* α-cristobalite SiO2 (101) with silanol number αOH = 4.9 nm⁻² (single silanols), N atom (in C10H31N5Ta; bonded to 2 C and Ta; one of 4 alike) of reacted Ta(NMe2)5 (turned into C10H31N5Ta (with H from the slab, on O)), at a coverage of 0.61/nm²: HSE06 ΔSCF on r2SCAN+rVV10 geometries (remark: its lab check passed, but had no case like this; other products may be lower) nitrogen 1s ionisation energy referred to the adsorbate-free surface's vacuum level after calibration against a single measured line 403.27 eV
* low-density a-InGaZnO4 (ρ = 4.75 g/cm³), O atom (neighbours Ga at 1.81 Å (which has 4 O), Zn at 1.92 Å (4 O), In at 2.12 Å (5 O); 3.58 Å from the defect) at an O vacancy holding one H (charge -1; as H on metal; the missing O was bonded to 2 In and 1 Ga; nearest metals Ga at 1.8 Å, In at 2.2 Å, Zn at 2.7 Å, Ga at 3.0 Å and In at 3.2 Å): LAK ΔSCF on r2SCAN geometries (remark: not checked against measurements; a learned potential made the glass; it may ionize in a larger cell; metals trap two of the electrons, and in HSE06 such forms are almost never as stable as charge +1; without the cell's charged background, about 0.2 eV higher per unit of positive charge) ΔBE(O 1s) relative to the O mean in the defect-free film -0.32 eV
* Si(100)-(2×1) with every dimer capped by one OH and one H, the OH groups aligned on one side of the row, I atom (bonded to Hf; one of 4 alike) of intact adsorbed HfI4, at a coverage of 0.85/nm²: PBEsol ΔSCF on r2SCAN+rVV10 geometries (remark: not checked against measurements) EB(I 3d5/2) − EB(I 3d5/2, I bonded to Hf in HfI4 gas) -2.20 eV
* clean (0001) surface of ruthenium, C atom (in C2H5; bonded to 2 H and C, and to 3 Ru of the surface) of the adsorbed product of the step ZnEt2 → ZnEt* + Et*, at a coverage of 0.99/nm²: RPBE ΔSCF on r2SCAN+rVV10 geometries (remark: its lab check passed, but had no case like this; the product may have lower forms) C 1s XPS peak position on a Fermi-referenced binding-energy scale calibrated with one measured line 284.43 eV
* the gas-phase dissociation H2NO → NH2 + O: r2SCAN-D4//ωB97X-D3(BJ) (remark: not checked against measurements) energy required to break the bond at T = 0 K 3.92 eV
* HfO2 (Pca2₁), (111) thin film, +2% biaxial misfit strain, collective polarization reversal with O²⁻ moving across the cation layers, via space group Pbcm: DFT (r2SCAN) (remark: not checked against measurements) energy barrier to polarisation reversal, ΔEb 197.7 meV per formula unit, ½ΔP on switching, c-axis component 73.1 μC/cm²
* β-Si3N4(0001) surface with 6.0 NH2/nm² and 6.0 NH/nm², reaction N-H* + AlMe2Cl → N-AlMeCl* + CH4 (first ligand exchange), 1.50 nm² surface cell: transition-state theory on ωB97M-V//r2SCAN+rVV10 (remark: r2SCAN+rVV10 missed its lab check on barriers) log10 of the number of barrier crossings per second per free site from the gas at 1 Torr, 400 °C 1.0, log10 of the rate constant in s⁻¹ from the adsorbed state at 100 °C -6.6, log10 of the rate constant in s⁻¹ from the adsorbed state at 200 °C -2.4, log10 of the rate constant in s⁻¹ from the adsorbed state at 300 °C 0.3, log10 of the rate constant in s⁻¹ from the adsorbed state at 400 °C 2.2